compound  space group  case  functional  surface energy per unit area [J m⁻²]
C8H16FeN4Na2O4S2  P21/c  (10-1) surface, ending in 2 H (out of 3 H) over CH, half a plane of H6O4N2, S, CN, C2H, 3 H, Na2Fe, H (out of 3 H) and CH  r²SCAN+rVV10  0.25